We ran GFN1-xTB (tight binding) on Ti<sub>3</sub>ZrO<sub>8</sub> in No. 21 (remark: doubtful) and found that its CBM effective mass is 1.25 m0.
When a 2D slab of Ga<sub>2</sub>SeS (in-plane strain: +1%, biaxial) is calculated with DFT-PBE, the CBM effective mass is 0.19 m0.
When Nb<sub>2</sub>LiKO<sub>6</sub> in No. 160 (biaxially strained by -0.8% in the (0001) plane) is calculated with SCAN, the CBM effective mass is 1.96 m0.
We ran DFT (r2SCAN) on NaGaTe₂ in No. 140 (under 1 GPa pressure) and found that its CBM effective mass is 0.22 m0.
When Cd4S3Se in P-43m is calculated with GLLB-SC, the CBM effective mass is 0.14 m0.
We ran DFT (LDA) on GeTi<sub>3</sub>O<sub>8</sub> in No. 149 and found that its CBM effective mass is 1.43 m0.
When PbGeS<sub>2</sub> in No. 26 (ε_[100] = -1.5%, uniaxial) is calculated with r²SCAN+rVV10, the CBM effective mass is 0.33 m0.
We ran DFT-PBE on chalcopyrite GaCuS<sub>2</sub> and found that its CBM effective mass is 0.12 m0. Experimentally, GaCuS2 (I-42d) has an electron mass of 0.13 m_e (phase-shift-difference).
When InCu<sub>2</sub>ScO<sub>4</sub> in No. 149 is calculated with DFT-PBE, the CBM effective mass is 0.61 m0.
When Ga<sub>3</sub>InCd<sub>2</sub>O<sub>8</sub> in No. 166 is calculated with r²SCAN+D3(BJ), the CBM effective mass is 0.21 m0.
We ran LAK on HfZrO4 in C2/m and found that its CBM effective mass is 2.88 m0.
When Al<sub>4</sub>ZnCdO<sub>8</sub> in No. 216 (ε_[110] = +1.5%, uniaxial) is calculated with DFT-PBE, the CBM effective mass is 0.31 m0.
When GaInN<sub>2</sub> in No. 156 is calculated with DFT-PBEsol, the CBM effective mass is 0.05 m0.
When NbInSr<sub>2</sub>O<sub>6</sub> in No. 123 is calculated with DFT (LDA) (remark: doubtful: the gap is so narrow that the bands may be inverted), the CBM effective mass is 0.42 m0.
We ran DFT-PBE on Zr<sub>2</sub>SrBa<sub>3</sub>O<sub>8</sub> in No. 38 (ε_[001] = +1.5%, uniaxial) (remark: doubtful) and found that its CBM effective mass is 0.53 m0.
When paraelectric LiNbO3 in R-3c (at 12 GPa) is calculated with DFT-PBEsol, the CBM effective mass is 0.60 m0.
When willemite-II Si<sub>3</sub>N<sub>4</sub> (uniaxially strained by +2.4% along [111], zero transverse strain) is calculated with GFN1-xTB (tight binding), the CBM effective mass is 0.79 m0. Measurements on Si3N4 (amorphous) find an electron mass of 0.5 m_e (film, approximate value).
We ran DFT (LDA) on ZnSn5O6 in P4mm and found that its CBM effective mass is 0.39 m0.
We ran PBE+D3(BJ) on a 2D slab of CaI<sub>2</sub> and found that its CBM effective mass is 0.73 m0.
When GaAl<sub>2</sub>ScO<sub>6</sub> in No. 146 is calculated with DFT-PBEsol, the CBM effective mass is 0.44 m0.
We ran DFT-PBE on SiCO4 in P63mc and found that its CBM effective mass is 0.63 m0.
When ScInAlN3 in Cm (Cm order with 29% unlike pairs) is calculated with r²SCAN+rVV10, the CBM effective mass is 0.27 m0.
We ran DFT (r2SCAN) on B<sub>4</sub>N<sub>3</sub>P in No. 8 and found that its CBM effective mass is 0.43 m0.
We ran GFN1-xTB (tight binding) on PbSi<sub>4</sub>C<sub>5</sub> in No. 160 and found that its CBM effective mass is 0.43 m0.